HSE06 run on USn3 (Pm-3m), (111) surface, 10.5 Å film (remark: not the ground state; doubtful) finished: spin polarization ratio near the Fermi energy = -7.29 %, maximum atom-resolved spin moment = 2.495 Bohr magnetons
HSE06 run on Ta2MoMn (P4/mmm), (110) surface, 6.6 Å film (remark: doubtful) finished: spin polarization ratio near the Fermi energy = -16.09 %
rVV10 run on monoclinic NbCo2Te3 (P21/m) (remark: doubtful: differences from other cells or methods may come from unequal k-meshes, smearings or other settings) finished: spin polarization ratio near the Fermi energy = -32.79 %
r²SCAN run on tetragonal YSi3 (I4/mmm), vanadium substituting for yttrium (site 2 of 2), 1 in 8 finished: spin polarization ratio near the Fermi energy = 6.83 %
HSE06 run on monoclinic CoCu7(010) surface (P21/m), 5.0 Å film (remark: doubtful) finished: spin polarization ratio near the Fermi energy = 5.32 %
TM run on VSe5, molybdenum substituting for vanadium (Mo_V) in a sheet, 1 in 6 finished: spin polarization ratio near the Fermi energy = 11.20 %, net μ_spin per cell = 5.438 Bohr magnetons, maximum atom-resolved spin moment = 1.115 Bohr magnetons
PBEsol run on FeZn2 (Cmcm), (001) surface, 4.2 Å film finished: spin polarization ratio near the Fermi energy = -52.54 %, maximum atom-resolved spin moment = 2.342 Bohr magnetons
r²SCAN run on tetragonal Ti5Co3Al2(101) surface (P4/mmm), 11.3 Å film (remark: doubtful) finished: spin polarization ratio near the Fermi energy = 30.39 %, maximum atom-resolved spin moment = 1.480 Bohr magnetons
PBEsol run on tetragonal BaMnP(100) surface (P4/nmm), 3.8 Å film (remark: doubtful) finished: spin polarization ratio near the Fermi energy = -5.75 %
LDA run on trigonal MoVSn2S8 (P3m1), bromine substituting for sulfur (Br_S) (site 2 of 8), 1 in 32 (remark: doubtful: the average over energy may be far from the value at the Fermi level itself, and can even change the other way) finished: spin polarization ratio near the Fermi energy = -10.47 %
WC run on tetragonal MnAu4Ag(101) surface (P4/mmm), 12.5 Å film (remark: not the ground state; doubtful) finished: spin polarization ratio near the Fermi energy = -17.79 %
PBEsol run on tetragonal BaLaMn2S5 (P4/mmm), iodine substituting for sulfur (IS) (site 2 of 2), 1 in 20 (remark: not the ground state) finished: spin polarization ratio near the Fermi energy = -13.03 %, net μ_spin per cell = 35.06 Bohr magnetons, maximum atom-resolved spin moment = 3.798 Bohr magnetons